DFT results

Within r²SCAN+rVV10, the reaction Nb-O + H2S → Nb-SH + H-O of one molecule with one Nb-O bond in amorphous Nb2O5 (at one 1.86 Å bond picked as typical, with the attacked Nb bonded to 6 O, and the leaving O to 2 Nb at an angle of 145° to the bond, in the product) (remark: a learned potential made the glass; other bonds change too; the molecule splits at another bond first) is found to have an attacked-Nb Bader charge of 2.70 e, a Bader charge on the leaving O atom of -1.28 e, a Bader charge on the S atom of the molecule of -0.40 e and a Bader charge on the transferred H atom of 0.64 e.